When Li2TaNbS6 [R-3] is calculated with DFT (PBE) (remark: doubtful), the density of states within about 0.2 eV of the Fermi level is 0.048 states/eV per atom.
We ran DFT-LDA on rhombohedral ordered NiGe0.25Si0.75 [R3] and found that its density of states within about 0.2 eV of the Fermi level is 0.324 states/eV per atom.